Simulation summary

BaRuV2O8 (space group P-3m1); DFT (PBEsol); c13 43.93 GPa; c33 93.94 GPa; c44 29.64 GPa; largest on-site spin moment 1.084 Bohr magnetons; Poisson's ratio (Voigt–Reuss–Hill average) 0.331; longitudinal wave speed c_L in a polycrystal 5.189 km/s
Mg2Sc3Pt3 (space group P63/mcm), palladium-for-platinum substitution, 1 in 12; DFT (PBEsol); electronic density of states near the Fermi level (within about 0.4 eV) 0.713 states/eV per atom